Computed values

DFT-r2SCAN run on Sc2ZrZn8 [Immm] finished: minimum Zn–Zn interatomic distance = 2.29 angstrom, nearest-neighbour Sc–Zn distance = 2.78 angstrom, nearest-neighbour Zr–Zn distance = 2.80 angstrom
DFT-r2SCAN run on RaGd2Si3O10 [P21/m] finished: mean Bader basin volume V_Bader of Ra = 28.4 Å^3, mean Bader basin volume V_Bader of Gd = 14.9 Å^3, mean Bader basin volume V_Bader of Si = 2.8 Å^3, mean Bader basin volume V_Bader of O = 15.9 Å^3
r²SCAN+rVV10 run on YTlGeCl6 [P312, trigonal] finished: basal-plane hole effective mass = 1.9 mₑ, hole effective mass along the c axis = 2.2 mₑ
DFT-r2SCAN run on GaPt2Sr [R-3m, rhombohedral] finished: mean Bader effective charge QB of Sr = 1.37 e, mean Bader effective charge QB of Pt = -0.94 e, mean Bader effective charge QB of Ga = 0.51 e